bare Mo(110) versus amorphous SiO2 with 4.1 OH per nm², initial uptake of tricarbonyl(cycloheptatriene)molybdenum after the inhibitor acetylacetone (enol) (100 Pa; a full layer wherever it stays), precursor at 10 Pa by transition-state theory on optB88-vdW//r²SCAN+rVV10 (no better than guessing on published processes) (remark: r2SCAN+rVV10 missed its lab check on sticking probabilities; first steps on ideal surfaces, not a film's selectivity; one patch of a glass that a learned potential made; the limits are for a further step that takes 1 s or no time; the slab has a lower form; this approach missed its lab check on selectivity; uptake on Mo(110) may be too high; uptake on SiO2 may be too low) -> log10 uptake-rate ratio, Mo(110) over SiO2, at 150 °C (lower bound) -23.5, log10 uptake-rate ratio, Mo(110) over SiO2, at 250 °C (lower bound) -17.8, log10 uptake-rate ratio, Mo(110) over SiO2, at 350 °C (lower bound) -15.4, upper limit of log10(R_Mo(110)/R_SiO2) for uptake at 150 °C -19.8, upper limit of log10(R_Mo(110)/R_SiO2) for uptake at 250 °C -14.1, upper limit of log10(R_Mo(110)/R_SiO2) for uptake at 350 °C -10.3